At the HSE06+D3 level, Cl31 Re8 Se8 Te8 Tl1 (space group No. 1) shows a ΔE$_{f}$ of -0.66 eV atom⁻¹.
At the r2SCAN level, the (010) surface plane of Ba3 Ga1 N3 (space group No. 63) shows a VBM depth below vacuum of 2.62 eV.
According to r2SCAN, In1 Ni1 Ta1 (space group No. 216) has a ΔE$_{f}$ of -0.11 eV atom⁻¹.
At the r2SCAN level, Ti3Zn2N2 (space group P-3m1) shows a shear modulus of 86 GPa and a Young's modulus E of 218 GPa.